First-principles data

Within DFT-r2SCAN, K2TaNbO6 (space group R3m) (-3% biaxial strain in the (11-20) plane) is found to have a mean in-plane stress (negative in compression) of -12.04 GPa.
Cs5LiS3 (space group P-62m, no. 189) (external pressure of 2 GPa) was studied in DFT-PBE, where its calculated E_gap equals 1.39 eV.